SnGeSi4 (Imm2), -0.75% biaxial strain in the (001) plane by PET-OMat-S (machine-learned potential) -> volume 23.0 Å³ per atom
MoTiB2 (molybdenum titanium boride) (No. 109), fixed MoMnB2 cell by GGA-PBEsol -> density of states within about 0.2 eV of the Fermi level 0.208 states/eV per atom
Hg2InVAs4 (mercury indium vanadium arsenide) (No. 82), fixed Cd2InVAs4 cell by GGA-PBEsol -> density of states within about 0.2 eV of the Fermi level 0.285 states/eV per atom
SnGeSi6O16 (No. 5), under biaxial strain of +2% in the (010) plane by GGA-PBE -> mean electron mass 0.83 electron masses
Pb2SSe (No. 166) by PET-MAD-S 1.6 (machine-learned potential) (remark: without LO-TO splitting) -> top optical phonon 188 cm⁻¹
MgZnO2 (magnesium zinc oxide) (No. 160), under biaxial strain of -2.25% in the (10-10) plane by rigid-ion Morse (force field) (remark: without LO-TO splitting) -> top optical phonon 663 cm⁻¹
MgAg6Cl8 (magnesium silver chloride) (No. 225), under biaxial strain of -1.6% in the (110) plane by GFN1-xTB (tight binding) -> calculated band gap 1.90 eV
LaYAl2O6 (lanthanum yttrium aluminum oxide) (No. 121), biaxially strained by -3% in the (001) plane, cell otherwise fixed by GGA-PBE (remark: doubtful) -> hole mass (harmonic mean over directions) 0.980 m_e
T2-MgAl2C2, under biaxial strain of -2.4% in the (11-20) plane by DFT-LDA (remark: doubtful) -> hole mass (harmonic mean over directions) 0.632 m_e
Ba2TiMoO6 (Fm-3m), on the lattice of Pb2TiMoO6 by r²SCAN -> density of states within about 0.2 eV of the Fermi level 0.339 states/eV per atom
Heusler Co2MnSb (No. 225) by r²SCAN -> mean Fermi velocity 8.416 10⁵ m/s, largest spin moment on one atom 3.619 μB
NiBNP (No. 187) by rev-vdW-DF2 -> energy of formation 0.38 eV per atom
MnCdTe2 (manganese cadmium telluride) (No. 160) by DFT-LDA (remark: not the ground state) -> largest spin moment on one atom 4.707 μB
SnSeO4 (No. 62) by GGA-PBEsol -> energy of formation -0.92 eV per atom
lead(II) zirconate (No. 62) by GGA-PBEsol -> density 8.270 g/cm³, mean distance to the nearest neighbour 2.184 Å, lattice constant a 5.828 Å, lattice constant b 8.219 Å, lattice constant c 5.809 Å, shortest distance from Pb to another atom 2.526 Å [observed: PbZrO3 (Pbam): density = 8.3 g/cm³]
AuNiSe2 (gold nickel selenide) (No. 38), at p = 6 GPa by GGA-PBEsol -> lattice constant a 16.65 Å, lattice constant b 3.600 Å, lattice constant c 7.630 Å, density 9.010 g/cm³, mean distance to the nearest neighbour 2.350 Å, shortest distance from Se to its first shell of neighbours 2.293 Å